We ran Boltzmann equation in PET-MAD (on a structure that the potential relaxed and DFT didn't) on α-arsenic telluride (temperature: 300) and found that its MLIP-BTE mean free path Λ_50 at 50% thermal conductivity accumulation at room temperature is 11.5 nm. When Mg2PbP2 in No. 164 (temperature: 300) is calculated with Boltzmann equation in PET-MAD (on a structure that the potential relaxed and DFT didn't), the MLIP-BTE mean free path Λ_50 at 50% thermal conductivity accumulation at room temperature is 1.9 nm. We ran Boltzmann equation in PET-MAD (on a structure that the potential relaxed and DFT didn't) on CaLuAgTe3 in R3m (temperature: 300) and found that its MLIP-BTE mean free path Λ_50 at 50% thermal conductivity accumulation at room temperature is 47.3 nm.